Formula & Case & Method & Remark & Result \\
\hline
gaseous CFBr2I & name: dibromofluoroiodomethane & CCSD(T)//ωB97X-D3(BJ) & - & vertical ionization energy 9.84 eV; adiabatic ionization energy 9.73 eV \\
reaction Ru(CO)4(g) + 2 [Al(CH3)2Cl]2(g) → RuAl2(s) + 2 Al(CH3)Cl2(g) + 4 CO(g) + 6 CH3(g) & - & CCSD(T) with measured sublimation enthalpies and rev-vdW-DF2's formation energy of the solid & - & reaction enthalpy at 298 K 11.63 eV \\
AlN:Zn,Ta (4.17 and 2.08 cat%, respectively), layered hexagonal structure with the layers fixed flat & zero stress, one Al$_{45}$Zn$_2$TaN$_{48}$ special quasirandom structure (SQS) & LDA & not checked against measurements & energy relative to the wurtzite phase 173.4 meV per formula unit \\
natively oxidised molybdenum (modelled by amorphous MoO$_3$ with 4.1 OH per square nanometre) against amorphous SiO$_2$ with 4.1 OH per square nanometre & initial uptake of tricarbonyl(trimethylenemethane)ruthenium after the inhibitor trimethoxy(propyl)silane (100 Pa; a layer with a one-molecule gap in each cell wherever it stays), 10 Pa precursor partial pressure & transition-state theory on r2SCAN+rVV10 (no better than guessing on published processes) & this method missed its lab check on sticking probabilities; first steps on ideal surfaces, not a film's selectivity; one patch of a glass that a learned potential made; the limits are for a further step that takes 1 s or no time; the reference surface relaxed to a lower form; the slab has a lower form; this approach missed its lab check on selectivity; uptake on oxidised Mo is rough & lower limit of log10 of the uptake rate on oxidised Mo over that on SiO2 (250 °C) 1.4; lower limit of log10 of the uptake rate on oxidised Mo over that on SiO2 (350 °C) -0.6; upper limit of log10 of the uptake rate on oxidised Mo over that on SiO2 (250 °C) 2.9; upper limit of log10 of the uptake rate on oxidised Mo over that on SiO2 (350 °C) 5.3 \\
gas-phase dissociative ionization e⁻ + Te(vinyl) → Te⁺ + C2H3 + 2 e⁻ & - & PBE0-D3(BJ)//ωB97X-D3(BJ) & not checked against measurements & thermochemical threshold energy at 0 K 11.69 eV \\
gaseous OsOCl3⁻ & singlet, anion of: trichlorooxoosmium & ωB97M-V//ωB97X-D3(BJ) & - & electronic energy of the triplet relative to the singlet 0.40 eV \\
CH$_3$CH(CH$_2$)OH/Ir(111) adsorption system & - & rev-vdW-DF2 & this method missed its lab check & formation energy (against CH4(g), H2O(g) and H2(g)) 1.56 eV \\
one Sn atom on free-standing pristine monolayer 1H-MoS2 & - & HSE06+rVV10 on r2SCAN+rVV10 geometries & the same calculation in r2SCAN+rVV10 missed its lab check & binding energy (at its deepest site, against the free atom, positive if bound) 1.15 eV; energy relative to the free atom (at the transition state for passing through) 4.49 eV \\